* Y₂PdAg intermetallic (P4/mmm), (110) in-plane biaxial strain of -1%: optPBE-vdW (remark: doubtful) density of states within about 0.2 eV of the Fermi level 0.805 states/eV per atom, mean Fermi velocity 4.563 10⁵ m/s
* Pd₂InGa intermetallic (P4/mmm): DFT (LDA) density of states within about 0.2 eV of the Fermi level 0.372 states/eV per atom, mean Fermi velocity 7.699 10⁵ m/s
* V2NiSi2 (P4/mbm), on the lattice of Ti2NiSi2: DFT-PBEsol density of states within about 0.2 eV of the Fermi level 0.965 states/eV per atom
* Nb₂Ni intermetallic (I4/mcm), (100) in-plane biaxial strain of +2.4%: vdW-DF3-opt2 density of states within about 0.2 eV of the Fermi level 1.214 states/eV per atom
* Ca₂Au₂PSb (P3m1): DFT-r2SCAN density of states within about 0.2 eV of the Fermi level 0.120 states/eV per atom
* PdPt5Ag2 (Immm), +1.6% uniaxial strain along [001], other dimensions held: DFT (LDA) density of states within about 0.2 eV of the Fermi level 0.996 states/eV per atom
* RhPdZnAl intermetallic (P4mm), at a pressure of 6 GPa: optB88-vdW density of states within about 0.2 eV of the Fermi level 0.300 states/eV per atom, mean Fermi velocity 6.018 10⁵ m/s
* ZrTiN₂ (zirconium titanium nitride) (Pmmn): DFT (LDA) density of states within about 0.2 eV of the Fermi level 0.387 states/eV per atom